Calculated properties

Ba2GeTe2Se2 in #11, p-type carriers by r2SCAN with spin–orbit coupling (remark: The undoped crystal's own electrons and holes change the coefficient by 10 μV/K or more up to 10¹⁸ per cm³ at 900 K, and the second set's often at heavier doping and lower temperature too. Those values hang on the gap, and on giving electrons and holes the same relaxation time. r2SCAN usually makes a gap too narrow. HSE06 gives these bands a gap of 1.42 eV) => Seebeck coefficient α for a doping density of 1e+18/cm³ at 600 K 523 μV K⁻¹, Seebeck coefficient α for a doping density of 1e+19/cm³ at 600 K 328 μV K⁻¹, Seebeck coefficient α for a doping density of 1e+20/cm³ at 600 K 153 μV K⁻¹, Seebeck coefficient α for a doping density of 1e+21/cm³ at 600 K 41 μV K⁻¹
PbNb3S6 in #193, p-type carriers by r2SCAN with spin–orbit coupling (remark: The undoped crystal's own electrons and holes change the coefficient by 10 μV/K or more up to 10²¹ per cm³ at 300 K, up to 10²¹ at 600 K and up to 10²¹ at 900 K, and the second set's often at heavier doping and lower temperature too. Those values hang on the overlap, and on giving electrons and holes the same relaxation time. r2SCAN can close a real gap. HSE06 gives these bands no gap) => Seebeck coefficient α for a doping density of 1e+18/cm³ at 600 K 29 μV K⁻¹, Seebeck coefficient α for a doping density of 1e+19/cm³ at 600 K 29 μV K⁻¹, Seebeck coefficient α for a doping density of 1e+20/cm³ at 600 K 28 μV K⁻¹, Seebeck coefficient α for a doping density of 1e+21/cm³ at 600 K 22 μV K⁻¹